Computed values

optB88-vdW predicts that La₃Y₂LuSb₃P₃ (Cm, monoclinic) (remark: doubtful: it includes the strain energy of another functional's geometry) has an energy of formation of -1.42 eV per atom. rVV10 gives MnSnTaS₆ (P3m1, trigonal) an energy of formation of -0.74 eV per atom. HSE06 hybrid DFT predicts that Ta₂Nb₃N₅ (P6̄m2, hexagonal) (remark: doubtful: it includes the strain energy of another functional's geometry) has an energy of formation of -1.29 eV per atom. optB86b-vdW gives HfZrNbN₃ (P6̄m2, hexagonal) (remark: doubtful: it includes the strain energy of another functional's geometry) an energy of formation of -1.69 eV per atom. HSE06 hybrid DFT gives Ti₃TaNb₂Mo₃Al₃ (Cmm2, orthorhombic) an energy of formation of -0.34 eV per atom. DFT (PBEsol) predicts that ScCuSi (P6₃/mmc, hexagonal) has an energy of formation of -0.68 eV per atom. r2SCAN meta-GGA gives In₃AlN₃P (P3m1, trigonal) an energy of formation of -0.26 eV per atom. RPA@r²SCAN predicts that RuPt₂ (P3̄m1, trigonal) has an energy of formation of 0.03 eV per atom.